Calculated properties

DD-PBE0 on r²SCAN+rVV10 geometries predicts that perovskite SrTiO3 with 3 Ba for Sr in 4 formula units (lowest arrangement found, (001) film at 0% biaxial strain, space group Pm) (remark: not checked against measurements; for one orientation of the dopants) has a calculated energy gap of 3.73 eV. optB88-vdW//rev-vdW-DF2 predicts that Mo(CO)6 adsorbed on Si-terminated hexagonal MoSi2(10-11) (remark: the same calculation in rev-vdW-DF2 missed its lab check on binding energies) has a ΔG_ads (harmonic approximation, 200 °C, 10 Pa) of 0.71 eV, a ΔG_ads (harmonic approximation, 300 °C, 10 Pa) of 0.95 eV and a ΔG_ads (harmonic approximation, 400 °C, 10 Pa) of 1.20 eV. transition-state theory on ωB97M-V//r²SCAN+rVV10 gives the reaction O-H* + MoO2Br2 → O-MoOBr2(OH)* on amorphous Al2O3 with 7.2 OH per nm² (1.11 nm² cell, gas at 10 Pa) (remark: r2SCAN+rVV10 missed its lab check on sticking probabilities; includes a surface proton's move; one patch of a glass that a learned potential made; the slab has a lower form; with estimated vibrations) a log10 of the forward rate constant from the adsorbed state (s⁻¹) at 250 °C of 2.5. scalar-relativistic Hartree-Fock gives a pair of neutral V atoms in vacuum (lowest-lying state found, central collision (b = 0), energy in the centre-of-mass frame) (remark: not checked against measurements) a classical turning point at 10 eV of 1.463 Å, a classical turning point at 30 eV of 1.161 Å, a classical turning point at 100 eV of 0.896 Å, a classical turning point at 300 eV of 0.693 Å, a classical turning point at 1000 eV of 0.501 Å and a classical turning point at 3000 eV of 0.3347 Å. DFT-r2SCAN gives interstitial N at the Σ3 (112)[1-10] symmetric tilt grain boundary in CsCl-type RuAl (2.29 solute atoms per nm²) a closest N-Al approach of 1.97 Å, a closest N-Ru approach of 1.99 Å, a Bader charge qB of the N impurity of -1.63 e and an additional expansion perpendicular to the boundary plane vs. the clean boundary of 0.12 Å. a collision-limit estimate on PBE0-D3(BJ) predicts that the gas-phase reaction Zn(CF3)2 → Zn(CF3) + CF3 (remark: not checked against measurements) has an upper limit of log10 k∞ (k∞ in s⁻¹) at 200 °C of -11.1, an upper limit of log10 k∞ (k∞ in s⁻¹) at 300 °C of -5.8 and an upper limit of log10 k∞ (k∞ in s⁻¹) at 400 °C of -2.1. r²SCAN-D4//ωB97X-D3(BJ) predicts that the reaction NbI(g) + e⁻ → Nb⁺(g) + I⁻(g) + e⁻ (remark: not checked against measurements; an atom's spin-orbit lowering may be too small) has a thermochemical onset at 0 K of 7.24 eV. harmonic transition-state theory on optB88-vdW//rev-vdW-DF2 predicts that the reaction NbF* + H* → Nb* + HF* on Si-terminated NbSi2(10-12) (remark: the same calculation in rev-vdW-DF2 missed its lab check on barriers; only an estimate, as no saddle converged) has a log10 of the forward reaction rate per site in s⁻¹ at unit coverages and 200 °C of -11.9, a log10 of the forward reaction rate per site in s⁻¹ at unit coverages and 300 °C of -7.2 and a log10 of the forward reaction rate per site in s⁻¹ at unit coverages and 400 °C of -3.9. harmonic transition-state theory on rev-vdW-DF2 gives the reaction Rh(Me-amd)* → Rh(CH3NC(CH2)NCH3)* + H* on Si-terminated MnP-type RhSi(011) (axes b < a < c) (Me-amd: N,N'-dimethylacetamidinate) (remark: this method missed its lab check on barriers) a decadic logarithm of the forward rate coefficient in s⁻¹ at 200 °C of -0.9, a decadic logarithm of the forward rate coefficient in s⁻¹ at 300 °C of 1.3, a decadic logarithm of the forward rate coefficient in s⁻¹ at 400 °C of 2.8 and a log10 of the site-normalized backward rate constant in s⁻¹ at unit coverages, 300 °C of 3.5. r²SCAN+rVV10 predicts that the reaction Si-O + H2O → Si-OH + H-O of one molecule with one Si-O bond in a-Na2Si2O5 (at one 1.57 Å bond picked for a low transition state, with the attacked Si bonded to 4 O, and the leaving O to 1 Si and 3 Na at angles of 92°, 100° and 147° to the bond, before the molecule comes) (remark: a learned potential made the glass) has a q_Bader(attacked Si) of 3.22 e and a Bader charge on the leaving O atom of -1.61 e. transition-state theory on r²SCAN+rVV10 gives a single adatom of W on Ta(110) with one quarter of its top-layer sites taken by Al (remark: not checked against measurements; the added element's arrangement is assumed; the prefactor is assumed, and may be tenfold off) an exchange frequency per pathway with a surface atom at 25 °C of 1.7e-14 s⁻¹, an exchange frequency per pathway with a surface atom at 100 °C of 3.3e-09 s⁻¹, an exchange frequency per pathway with a surface atom at 250 °C of 0.0036 s⁻¹ and an exchange frequency per pathway with a surface atom at 400 °C of 8.1 s⁻¹. PW6B95-D3(BJ)//ωB97X-D3(BJ) gives an intermediate of the gas-phase ligand exchange Cu(iPr-amd) + AlH(CH3)2 → CuH + Al(iPr-amd)(CH3)2 (singlet, with both the old and the new bonds; iPr-amd: N,N'-diisopropylacetamidinate) (remark: not checked against measurements) a H − H(separated reactants) at 298 K of -262.7 kJ mol⁻¹.